Simulation summary

r2SCAN on r2SCAN+rVV10 geometries gives a C atom (in C3H9AlNO; bonded to 3 H and C; one of 2 alike) of the adsorbed product of the step N-AlMe(OiPr)* + NH3 → N-Al(NH2)(OiPr)* + CH4 (earlier: AlMe2(OiPr) monomer binds at N-H and loses Me as CH4) on β-Si3N4(0001) with 6.0 NH2 and 6.0 NH per nm² (coverage 0.67 per nm²) (remark: the product may have lower forms) a net Bader charge of the carbon atom in the ground state of -0.07 e, a QTAIM charge of C in the presence of the core hole, including the hole's charge of -1.12 e, a change in adsorbate Bader electron population from the ground state to the core-hole state (overestimates electron transfer) of 0.10 and an initial-state C 1s CLS range over like atoms (max − min) of 0.10 eV.